Q: What does HSE06 hybrid DFT give for CuZn2GaTe4 (I-42m)?
A: The calculated band gap is 1.68 eV.

Task: estimate the r2SCAN meta-GGA result for ReC (P-6m2).
Answer: volume 10.0 Å³/atom